Simulation summary

* FeCo2Pt (P2/m): revTPSS density of states within about 0.2 eV of the Fermi energy 0.837 states/eV per atom, mean Fermi velocity ⟨v_F⟩ 3.148 10⁵ m/s, DOS spin polarization near E_F -61.65 %, maximum local spin moment 2.742 μB
* ruthenium oxide (I4₁/amd, No. 141): PBEsol density of states within about 0.2 eV of the Fermi energy 0.673 states/eV per atom, E − E_rutile 210.9 meV/atom
* Co₃Fe₃Si₂ (R3m, No. 160), biaxially strained by +1% in the (0001) plane: MS2 density of states within about 0.2 eV of the Fermi energy 0.208 states/eV per atom, DOS spin polarization near E_F 81.86 %, maximum local spin moment 2.858 μB
* cubic titanium trialuminide: PBE density of states within about 0.2 eV of the Fermi energy 0.578 states/eV per atom, mean Fermi velocity ⟨v_F⟩ 5.223 10⁵ m/s
* LiNaTe₂ (P6₃/mmc, No. 194), biaxially strained by +0.75% in the (0001) plane: PBEsol+D3(BJ) (remark: doubtful) density of states within about 0.2 eV of the Fermi energy 0.055 states/eV per atom
* Bi₂SbTe₃ (P-3m1, No. 164): LDA (remark: doubtful) density of states within about 0.2 eV of the Fermi energy 0.567 states/eV per atom
* PtIrGeSi (Pm, No. 6), biaxially strained by -1% in the (010) plane: PBE density of states within about 0.2 eV of the Fermi energy 0.155 states/eV per atom, ΔE vs. the undeformed cell 2.966 meV/atom, average in-plane stress (tensile positive) -3.043 GPa
* FeOsSb₃As (Pm, No. 6), [010] axis strained by +3%, remaining dimensions unchanged: PBE density of states within about 0.2 eV of the Fermi energy 0.435 states/eV per atom, ΔE vs. the undeformed cell 11.07 meV/atom, uniaxial stress σ (positive in tension) 4.846 GPa
* Zr₂NbCN₂ (I4mm, No. 107), using the HfZr₂CN₂ cell parameters: PBE density of states within about 0.2 eV of the Fermi energy 0.324 states/eV per atom, free-carrier plasma energy averaged over all directions 6.221 eV, ħω_p,ab 7.234 eV, intraband plasma frequency ω_p (E ∥ c) 3.384 eV, product of resistivity and electron mean free path, averaged over directions 9.501 10⁻¹⁶ Ω m², basal-plane ρλ 7.235 10⁻¹⁶ Ω m²
* Co₆NbTa (P4/mmm, No. 123): PBE density of states within about 0.2 eV of the Fermi energy 0.875 states/eV per atom
* Mo₂LiNaO₄ (C2/m, No. 12), biaxially strained by -1.6% in the (100) plane: PBE (remark: doubtful) density of states within about 0.2 eV of the Fermi energy 0.107 states/eV per atom
* Sn₂CGe (P-4m2, No. 115): PBEsol density of states within about 0.2 eV of the Fermi energy 0.180 states/eV per atom, mean Fermi velocity ⟨v_F⟩ 3.767 10⁵ m/s
* AgMo (Cmmm, No. 65), biaxially strained by -2.4% in the (100) plane: PBE density of states within about 0.2 eV of the Fermi energy 0.710 states/eV per atom, mean Fermi velocity ⟨v_F⟩ 5.639 10⁵ m/s, average in-plane stress (tensile positive) -0.845 GPa
* TaZr₅C₄ (P3m1, No. 156): PBEsol density of states within about 0.2 eV of the Fermi energy 0.532 states/eV per atom
* MoSnS₂Se₂ (P3m1, No. 156): r²SCAN density of states within about 0.2 eV of the Fermi energy 0.198 states/eV per atom
* tungsten carbide (P6₃mc, No. 186), biaxially strained by +1% in the (0001) plane: AM05 (remark: doubtful) density of states within about 0.2 eV of the Fermi energy 0.440 states/eV per atom
* FeCrNa₂F₆ (C2/m, No. 12), -3% biaxial strain in (001), no Poisson relaxation: PBE (remark: doubtful) density of states within about 0.2 eV of the Fermi energy 0.487 states/eV per atom
* cubic perovskite Rh₃YB: PBEsol density of states within about 0.2 eV of the Fermi energy 0.683 states/eV per atom, shear modulus (VRH average) 97.04 GPa, modulus of elasticity (Hill average) 251.1 GPa, c11 384.3 GPa, c12 112.2 GPa, c44 77.19 GPa
* Cu2CdSnO4 (P-3m1): LDA (remark: doubtful: the average over energy may be far from the value at the Fermi level itself, and can even change the other way) density of states within about 0.2 eV of the Fermi energy 0.479 states/eV per atom
* NiCuAl3 (P3m1), at 10 GPa: rSCAN density of states within about 0.2 eV of the Fermi energy 0.180 states/eV per atom
* AlGaIr₄Be₂ (R-3m, No. 166), +1.6% biaxial strain in (0001), no Poisson relaxation: LDA density of states within about 0.2 eV of the Fermi energy 0.286 states/eV per atom
* Pt₂LaSi₂ (I4/mmm, No. 139): r2SCAN+D3(BJ)-ATM density of states within about 0.2 eV of the Fermi energy 0.551 states/eV per atom
* AlCu₂Ir (R3m, No. 160), under 5 GPa: r²SCAN density of states within about 0.2 eV of the Fermi energy 0.418 states/eV per atom
* PdBi (Pm-3m, No. 221): PBE density of states within about 0.2 eV of the Fermi energy 0.404 states/eV per atom, mean Fermi velocity ⟨v_F⟩ 9.932 10⁵ m/s, relative energy vs. the Cmc21 polymorph 58.26 meV/atom